Formula & Space group & Method & Result \\
\hline
Sn₃RuSr & No. 107 & DFT (r2SCAN) & DOS(EF) (with SOC) 0.74 per eV per atom \\
C₁₁H₁₈O₄ & No. 2 & r2SCAN+rVV10 & splitting of the top two valence bands 0.00 eV \\
Ag4In2Ga & P3m1 & DFT (r2SCAN) & spectral width of the indefinite-permittivity range 0.00 eV; mean imaginary dielectric constant ε₂ due to interband transitions at wavelengths of 800 to 2500 nm 55 \\
CdLiRbSe₂ & No. 119 & r2SCAN+rVV10 & first-neighbor distance r(Cd–Se) 2.65 Å; first-neighbor distance r(Li–Se) 2.65 Å; first-neighbor distance r(Rb–Se) 3.65 Å \\